We ran LDA on Hf2TiNi (P4/mmm) (remark: doubtful: it includes the strain energy of another functional's geometry) and found that its heat of formation is -0.20 eV atom⁻¹.